First-principles data

* Cs2BaAs2O6 (C2/m): r²SCAN hole mass (at 3° from c) 1.1 m_e, hole mass (along b) 1.7 m_e, hole mass (at 3° from the normal to the bc plane) 6.0 m_e
* Rb3AgSi4 (Pmmn): r²SCAN hole mass (along c) 0.21 m_e, hole mass (along a) 2.5 m_e
* Ca₃Cs₂Br₈ (C2/m): r²SCAN+rVV10 hole mass (along b) 3.5 m_e, hole mass (along c) 9.2 m_e, hole mass (normal to the bc plane) 38 m_e
* α-PbO2-type MnF₂: r²SCAN+U hole mass (along c) 6.1 m_e, hole mass (along a) 13 m_e, hole mass (along b) 15 m_e
* FrK4H5 (C2/m): r²SCAN+rVV10 hole mass (along a) 0.93 m_e, hole mass (along b) 1.6 m_e, hole mass (normal to the ab plane) 8.8 m_e
* CrSbS3 (Pnma): r²SCAN+rVV10 hole mass (along a) 0.57 m_e, hole mass (along b) 0.81 m_e, hole mass (along c) 1.6 m_e
* CoZnSr₃O₆ (C2/c): r²SCAN+U hole mass (at 29° from the normal to the bc plane) 1.4 m_e, hole mass (at 29° from c) 5.5 m_e, hole mass (along b) 7.6 m_e
* TlCmTe₂ (R3̄m): r²SCAN+rVV10 hole mass (in the ab plane) 0.37 m_e, hole mass (along c) 0.22 m_e
* Np₃LiK₂S₈ (P1): r²SCAN+rVV10 hole mass (along [110]) 3.0 m_e, hole mass (at 6° from [1−10]) 3.8 m_e, hole mass (at 6° from the normal to the ab plane) 14 m_e
* behierite (TaBO₄): r²SCAN hole mass (in the ab plane) 1.6 m_e, hole mass (along c) 4.6 m_e
* Fe₅Si₃O₁₂ (Cc): r²SCAN+U hole mass (along b) 18 m_e, hole mass (along a) 35 m_e
* C₈H₁₆N₆O₆S₂ (P1̄): r²SCAN+rVV10 hole mass (at 16° from the normal to the ac plane) 7.7 m_e, hole mass (at 20° from [111]) 16 m_e, hole mass (at 16° from the normal to the bc plane) 25 m_e
* BiKGeS₃ (P2₁/m): r²SCAN+rVV10 hole mass (along b) 0.34 m_e, hole mass (along [101]) 3.4 m_e, hole mass (at 16° from [10−1]) 20 m_e
* Pu₂ScNa₃S₆ (C2/m): r²SCAN hole mass (along b) 43 m_e
* ordered Sr₀.₅Ca₀.₅VO₃ (Pmc2₁): r²SCAN+U hole mass (along c) 3.7 m_e, hole mass (along b) 4.1 m_e, hole mass (along a) 6.3 m_e
* AlScCl₆ (C2): r²SCAN+rVV10 hole mass (at 11° from [101]) 1.2 m_e, hole mass (at 11° from [10−1]) 3.6 m_e, hole mass (along b) 7.0 m_e
* TiLi₂N₂ (P3̄m1): r²SCAN hole mass (in the ab plane) 0.34 m_e, hole mass (along c) 4.8 m_e
* PtSr₂K₃O₆ (C2/m): r²SCAN hole mass (at 6° from a) 2.2 m_e, hole mass (at 6° from the normal to the ab plane) 14 m_e
* IrRh₂Rb₃Se₆ (C2/m): r²SCAN hole mass (along b) 0.86 m_e, hole mass (along a) 0.87 m_e, hole mass (normal to the ab plane) 2.0 m_e
* C₇H₉NO₃ (P2₁2₁2₁): r²SCAN+rVV10 hole mass (along a) 7.0 m_e, hole mass (along b) 27 m_e
* CmMnSbO (P4/nmm): r²SCAN hole mass (in the ab plane) 0.32 m_e, hole mass (along c) 14 m_e
* SrCaMgSbP (Cmc21): r²SCAN+rVV10 hole mass (along a) 0.25 m_e, hole mass (along c) 2.2 m_e, hole mass (along b) 4.6 m_e
* TlGd(CO3)2 (C2/c): r²SCAN hole mass (at 11° from [101]) 1.2 m_e, hole mass (along b) 3.1 m_e, hole mass (at 2° from [10−1]) 18 m_e
* Er₂PbSe₄ (Pnma): r²SCAN+rVV10 hole mass (along c) 0.65 m_e, hole mass (along a) 1.1 m_e, hole mass (along b) 2.0 m_e